First-principles data

At the r2SCAN+rVV10 level, anatase TiO2 with 1 Be for Ti and 2 Sb for Ti in 16 formula units (lowest arrangement found, stress-free, space group P1, the ideal anatase cell's axes a ≤ b) (remark: not checked against measurements; includes local shifts around the defects) shows a mean polar displacement of Ti along a of 0.002 Å, a mean polar displacement of Ti along b of 0.014 Å and a mean polar displacement of Ti along c of 0.018 Å.
According to GGA-PBEsol, indium- and tantalum-doped TiO2 anatase (1 In and 1 Ta in place of titanium in 16 formula units) (lowest arrangement found, stress-free, space group Pm, the ideal anatase cell's axes a ≤ b) (remark: not checked against measurements; functionals disagree on whether it's polar; includes local shifts around the defects) has a mean polar displacement of Ti along a of 0.007 Å, a mean polar displacement of Ti along b of 0.000 Å and a mean polar displacement of Ti along c of 0.000 Å.
According to GGA-PBEsol, perovskite SrTiO3 with 6 Sr replaced by Ca and 6 Ti by Zr in a supercell of 8 formula units (one quasi-random cell, stress-free, space group P1, pseudocubic axes a ≤ b ≤ c) (remark: not checked against measurements; the perovskite cell's tilts and polarity may come from its cation order; omits the quantum motion that keeps real SrTiO3 non-polar; includes local shifts around the defects) has a mean polar displacement of Ti along a of 0.046 Å, a mean polar displacement of Ti along b of 0.032 Å and a mean polar displacement of Ti along c of 0.139 Å.
According to r2SCAN+rVV10, perovskite BaTiO3 with 1 Ti replaced by Sc and 1 O by F in a supercell of 8 formula units (lowest arrangement found, stress-free, space group Cm, pseudocubic axes a ≤ b ≤ c) (remark: not checked against measurements; includes local shifts around the defects) has a mean polar displacement of Ti along a of 0.085 Å, a mean polar displacement of Ti along b of 0.085 Å and a mean polar displacement of Ti along c of 0.151 Å.